When BaTi6O13 in P-1 is calculated with DFT-r2SCAN, the density is 4.56 g/cm³, the energy above competing phases is 1 meV/atom and the cohesive energy is 6.72 eV/atom. When brownmillerite-type Ca2Al2O5 is calculated with r2SCAN+rVV10, the density is 3.53 g/cm³, the energy above competing phases is -4 meV/atom and the cohesive energy is 6.27 eV/atom. Measurements on it find a density of 3.481 g/cm³ (X-ray density). When ordered Hg0.75Zn0.25Te in I-42m is calculated with r2SCAN+rVV10, the density is 7.43 g/cm³, the energy above competing phases is 4 meV/atom, the cohesive energy is 1.99 eV/atom and the states at Fermi level is 0.00 per eV per atom. When Bi10Mo3O24 in C2 is calculated with DFT-r2SCAN, the density is 7.87 g/cm³, the energy above competing phases is -4 meV/atom and the cohesive energy is 4.54 eV/atom. When Pd4Zn in R-3m is calculated with r2SCAN+rVV10, the density is 11.30 g/cm³, the energy above competing phases is 78 meV/atom, the cohesive energy is 4.11 eV/atom and the states at Fermi level is 0.71 per eV per atom. We ran r2SCAN+U on YCoB5O10 in P21/c and found that its density is 3.96 g/cm³ and its energy above competing phases is -12 meV/atom. When Y3SnTe2 in C2/c is calculated with DFT-r2SCAN, the density is 5.94 g/cm³, the energy above competing phases is -17 meV/atom, the cohesive energy is 4.77 eV/atom and the states at Fermi level is 0.32 per eV per atom. We ran DFT-HSE06 on CsTmCdTe3 in Cmcm and found that its density is 5.81 g/cm³ and its energy above competing phases is -10 meV/atom. Experiment gives it a density of 6.036 g/cm³ (orthorhombic, calculated from X-ray cell). We ran DFT-r2SCAN on Ba2Zr3S8 in C2/m and found that its density is 3.70 g/cm³, its energy above competing phases is 32 meV/atom and its cohesive energy is 5.47 eV/atom. When Hg2CdTeSe2 in Cmc21 is calculated with r2SCAN+rVV10, the density is 7.20 g/cm³, the energy above competing phases is 43 meV/atom and the cohesive energy is 2.12 eV/atom. When SrNi7Al16O32 in C2 is calculated with r2SCAN+U, the density is 4.40 g/cm³ and the energy above competing phases is 94 meV/atom. We ran r2SCAN+rVV10 on ZnReB4C16N16 in P-3m1 and found that its density is 2.14 g/cm³, its energy above competing phases is 561 meV/atom and its cohesive energy is 5.95 eV/atom. We ran DFT-r2SCAN on YMgRhIn3 in Pmma and found that its density is 7.16 g/cm³, its energy above competing phases is -19 meV/atom, its cohesive energy is 3.67 eV/atom and its states at Fermi level is 0.32 per eV per atom. When NdNiRu in Imma is calculated with DFT-r2SCAN, the density is 9.76 g/cm³, the energy above competing phases is -7 meV/atom and the states at Fermi level is 0.75 per eV per atom. We ran r2SCAN+rVV10 on Nb3Rh7 in C2/m and found that its density is 11.32 g/cm³, its energy above competing phases is 19 meV/atom, its cohesive energy is 6.65 eV/atom and its states at Fermi level is 0.68 per eV per atom. When D019 WCo3 is calculated with DFT-r2SCAN, the density is 13.02 g/cm³, the energy above competing phases is 88 meV/atom, the cohesive energy is 5.45 eV/atom and the states at Fermi level is 0.67 per eV per atom.